At the SevenNet-0 (machine-learned potential) level, HgZnSe2 in P3m1 shows a shear modulus (Hill average) of 14.19 GPa, a Young's modulus (Hill average) of 38.67 GPa, an elastic constant C11 of 65.35 GPa, an elastic constant C12 of 40.22 GPa, an elastic constant C13 of 32.24 GPa and an elastic constant C33 of 81.14 GPa.
According to GGA-PBE, TaMo2C3 in P-6m2 (+1.6% uniaxial strain along [0001]) has a volume of 10.9 Å³/atom.
At the r2SCAN+rVV10 level, LaOBiTe2 in P4/nmm shows an elastic constant C13 of 31.97 GPa, an elastic constant C33 of 64.80 GPa, an elastic constant C44 of 5.71 GPa and a Poisson's ratio (Hill average) of 0.344.
At the r2SCAN meta-GGA level, GeSnN₂ in R3̄m shows a lattice constant a of 3.289 Å, a lattice constant c of 16.57 Å, a density of 7.035 g/cm³, a mean distance to the nearest neighbour of 2.297 Å, a shortest distance from N to its first shell of neighbours of 2.241 Å and a longest distance from N to its first shell of neighbours of 2.466 Å.